With MACE-MPA-0+D3(BJ) (machine-learned potential), we obtain for LaPtI (#164) a Hill-averaged shear modulus G$_{H}$ of 8.53 GPa, a Young's modulus (Voigt–Reuss–Hill average) of 23.03 GPa, a C11 of 48.64 GPa, a C12 of 29.99 GPa, a C13 of 14.30 GPa and a C33 of 29.81 GPa.